## Li2CdSiS4 in I-42m, neutral Cd vacancy defect (Vac_Cd), Cd-rich
r²SCAN+rVV10 results
defect formation energy: 4.0 eV

## Pt7Si3 in Im-3m
DFT-r2SCAN results
formation energy: -0.4 eV/atom

## La2PO2 in P-1
DFT-HSE06 results
computed VBM–CBM gap: 1.2 eV

## Ga2AsP layer with thickness d = 0.9 µm and doping N = 1.5·10¹⁶ cm⁻³
band-to-band tunnelling in the simulated diode, from HSE06-matched PBE bands results
common logarithm of the tunnelling current at the onset of breakdown: -19 A/cm²